Computed values

orthorhombic Hf2BeZnB (Amm2) | isotropic Eliashberg theory in PBEsol | isotropic Eliashberg Tc 0.0 K
tetragonal ordered Li2MgGa0.5Al0.5 (P-4m2) | GGA-PBEsol | electron-phonon resistivity at 300 K 9.2 μΩ cm
HgPtS2 (C2/m) | r2SCAN+rVV10 | formation energy from the elements -0.34 eV atom⁻¹
rhombohedral Y2CI2 (R-3m) | r2SCAN+D4 | density 5.40 g/cm3 | energy relative to the most stable decomposition products -4 meV atom⁻¹
tetragonal LiMgPt2Sb2 (I-42d) | r²SCAN | density 9.14 g/cm3 | cohesive energy per atom 4.01 eV atom⁻¹ | N(EF) 0.46 per eV per atom
monoclinic HfTaSe4 (P2/m) | optB86b-vdW | net magnetization 0.00 μB/atom
ThBe2Si2 (I4/mmm) | PBEsol with the coupling to phonons | electronic specific heat coefficient γ 7.74 mJ/(mol K²)
orthorhombic Pb2CdAuO6 (Cmmm), wavelength: 633, thickness: 200 | GGA-PBEsol | difference in reflectivity between polarization directions at a wavelength of 633 nm 17 points